Computed values

* Pb₂Sn₂S₃Se [R3̄m], Bi_Pb, 1 in 8: r2SCAN meta-GGA lattice constant a 4.210 Å, lattice constant c 41.34 Å, mean distance from the doped site to its 6 nearest neighbours 2.895 Å, change in volume per atom 0.524 %
* La₃PS₂ [C2/m]: PET-MAD-S 1.6 (machine-learned potential) shear modulus (Hill average) 43.76 GPa, Young's modulus (Hill average) 111.0 GPa, highest zone-centre vibration of the computed cell 269.8 cm⁻¹, Poisson's ratio (Hill average) 0.268, longitudinal speed of sound in a polycrystal 5.045 km/s, transverse speed of sound in a polycrystal 2.841 km/s
* TaPdZn₂ [P4/mmm]: DFT (PBEsol) density of states within about 0.2 eV of the Fermi level 0.412 states/eV per atom, mean Fermi velocity 5.594 10⁵ m/s, shear modulus (Hill average) 52.65 GPa, Young's modulus (Hill average) 143.1 GPa, elastic constant C11 249.4 GPa, elastic constant C12 116.7 GPa
* YV₂Al₄ [I4/mmm], neutral Vac_V, 28-atom cell, from the pure elements: optPBE-vdW (remark: doubtful: it includes the strain energy of another functional's geometry) formation energy 2.36 eV
* AgAl [C2/m]: vdW-DF-C09 density of states within about 0.2 eV of the Fermi level 0.271 states/eV per atom
* NiAs-type CoSb: r2SCAN meta-GGA lattice constant a 3.847 Å, lattice constant c 5.157 Å; vs lab value: a = 3.9, c = 5.172 Å (NiAs type)
* La2GeI2 [R-3m]: r2SCAN+D3(BJ)-ATM (remark: doubtful) hole mass (harmonic mean over directions) 0.606 m_e
* FePd₃ [R3̄m], (112̄0) surface plane, 6.8 Å film: DFT (PBEsol) net magnetic moment 0.96 μB/atom